{"compound": "decomposition of adsorbed SiH₃N(CH₃)₂ to adsorbed N(CH₃)₂ and adsorbed SiH₃ on the Mo(321) surface", "method": "rev-vdW-DF2", "remark": "this method missed its lab check; it probably has a faster way to split", "activation barrier from the adsorbed reactant [eV]": 0.21, "energy of the transition state relative to the gas-phase reactant [eV]": -2.77}